C6H8N10O10 (space group P-1) (at 3 GPa) was studied in HISS (remark: doubtful), where its hole mass (harmonic mean over directions) equals 2.223 m_e. CoNiK$_2$H$_6$ (space group P$\bar{3}$m1, No. 164) was studied in DFT-PBEsol, where its volume equals 12 Å³/atom. Within DFT-PBEsol, TiTa2Al2 (space group P4/mbm) is found to have a calculated band gap of 0.0 eV. Within SevenNet-l3i5 (machine-learned potential), Mg$_3$Au$_4$Cr (space group I4/mmm, No. 139) (remark: not the ground state; doubtful: it relaxed to a cell whose proportions differ from the given one's by over 8%; without LO-TO splitting) is found to have a top optical phonon of 244 cm-1. NbZrHf$_2$S$_8$ (space group P3m1, No. 156) (under 8 GPa) was studied in vdW-DF-cx, where its density of states within about 0.4 eV of the Fermi level equals 0.244 states/eV per atom. Within DFT (r2SCAN), InGaAlN3 (space group Pmm2) (Pmm2 order with 60% unlike pairs) is found to have a volume of 12 Å³/atom. Within DFT-PBEsol, Mn$_4$V$_3$Ti (space group Fmmm, No. 69) is found to have a density of states within about 0.4 eV of the Fermi level of 0.588 states/eV per atom, a spin polarisation near the Fermi level of -9.38 %, a largest spin moment on one atom of 0.232 μB and an energy relative to the Pmmm order of 2.234 meV/atom. Within BEEF-vdW, VIn$_2$F$_6$ (space group C2/m, No. 12) (without spin polarization) (remark: doubtful: it includes the strain energy of another functional's geometry) is found to have an energy relative to the ferromagnetic start of 403.7 meV per V atom. NiCoZr$_4$ (space group I422, No. 97) was studied in hybrid DFT (HSE06), where its calculated band gap equals 0.0 eV. Bi$_2$Sn$_3$Se$_6$ (space group P$\bar{3}$1m, No. 162) was studied in DFT-PBEsol, where its volume equals 29 Å³/atom. Within DFT (r2SCAN), SnEu$_2$SeTe$_2$ (space group Imm2, No. 44) is found to have a net moment of 2.3 μB/atom. PbHg$_3$S$_2$Se$_2$ (space group Cmm2, No. 35) was studied in DFT (r2SCAN) (remark: doubtful: two programs disagree under PBEsol), where its lattice constant c equals 5.510 Å. Within DFT-PBEsol, LaYGeN2O2 (space group P3m1) is found to have a hole mass (harmonic mean over directions) of 1.679 m_e. Pd$_2$TiO$_6$ (space group P$\bar{3}$1m, No. 162) was studied in MACE-MPA-0+D3(BJ) (machine-learned potential), where its elastic constant C44 equals 117.0 GPa, its Poisson's ratio (Hill average) equals 0.311, its longitudinal speed of sound in a polycrystal equals 7.080 km/s, its transverse speed of sound in a polycrystal equals 3.708 km/s and its elastic Debye temperature equals 562.9 K. cesium hexafluoroosmate(V) (space group R$\bar{3}$m, No. 166) (uniaxial [1$\bar{1}$00] strain of -0.5%) was studied in DFT-PBEsol, where its largest spin moment on one atom equals 2.074 μB. Within DFT-PBEsol, Zn$_3$S$_2$Se (space group P$\bar{4}$m2, No. 115) is found to have an energy of formation of -0.8 eV/atom. Within DFT (r2SCAN), Ge$_4$Si$_7$C (space group P3m1, No. 156) ((0001) in-plane biaxial strain of -1.5%) is found to have a calculated band gap of 0.0 eV. C14 Co$_3$Nb$_2$Si was studied in hybrid DFT (HSE06), where its energy of formation equals -0.1 eV/atom. Within DFT-PBEsol, InFe$_2$O (space group I4$_1$/amd, No. 141) (remark: not the ground state) is found to have a net moment of 0.0 μB/atom. Ag$_8$V (space group I4/mmm, No. 139) (FM) was studied in DFT (r2SCAN), where its density of states within about 0.4 eV of the Fermi level equals 0.483 states/eV per atom, its spin polarisation near the Fermi level equals 38.83 % and its largest spin moment on one atom equals 2.737 μB. ZrPbS$_3$ (space group Pm$\bar{3}$m, No. 221) was studied in r2SCANh+SOC, where its onset of strong absorption (10 per μm) equals 1.782 eV, its reflectance at 589 nm equals 44.95 %, its refractive index at 589 nm equals 4.656, its extinction coefficient at 589 nm equals 1.356, its refractive index at 193 nm equals 1.116 and its extinction coefficient at 193 nm equals 1.387. Within DFT (r2SCAN), BaSb$_3$ (space group P2$_1$/c, No. 14) (under 2 GPa) is found to have a longest distance from Ba to its first shell of neighbours of 3.898 Å and a change in volume of -6.710 %. Ge$_9$Sn (space group I$\bar{4}$, No. 82) ((001) in-plane biaxial strain of +0.8%) was studied in optPBE-vdW, where its density of states within about 0.2 eV of the Fermi level equals 0.034 states/eV per atom, its energy relative to the unstrained cell equals 0.874 meV/atom and its mean in-plane stress, positive in tension equals 0.788 GPa. Within r2SCAN+D3(BJ), La$_2$GeCl$_2$ (space group R$\bar{3}$m, No. 166) is found to have a hole mass (harmonic mean over directions) of 0.878 m_e. CdHg$_2$Te$_3$ (space group I4/mmm, No. 139) was studied in DFT (r2SCAN), where its density of states within about 0.2 eV of the Fermi level equals 0.488 states/eV per atom. cadmium hexafluorozirconate (space group P$\bar{3}$1c, No. 163) (-1.5% (0001) biaxial strain, out-of-plane dimension fixed) was studied in hybrid DFT (HSE06), where its calculated band gap equals 8.1 eV. Hf3NbO8 (space group Cmmm) was studied in DFT-PBEsol, where its volume equals 11 Å³/atom. Within DFT (LDA), PtWS4 (space group R-3m) (remark: doubtful: it includes the strain energy of another functional's geometry) is found to have an energy of formation of -0.6 eV/atom. ZrSrBaS$_4$ (space group I4mm, No. 107) was studied in DFT-PBEsol (remark: doubtful), where its mean electron mass equals 0.23 m_e. MgBi2O4 (space group C2/m) (at 4.5 GPa) was studied in hybrid DFT (HSE06), where its lattice constant a equals 10.89 Å, its lattice constant b equals 3.237 Å, its lattice constant c equals 6.367 Å, its density equals 8.863 g/cm³, its mean distance to the nearest neighbour equals 2.127 Å and its shortest distance from O to its first shell of neighbours equals 2.024 Å. Within r2SCAN+D3(BJ), C12H8Br2AgN4 (space group #2) (remark: doubtful: a missing or small moment may come from starting with too little spin, or none) is found to have a density of states within about 0.4 eV of the Fermi level of 0.104 states/eV per atom. Within rev-vdW-DF2, Ge3SnC6 (space group R3m) is found to have a calculated band gap of 0.0 eV.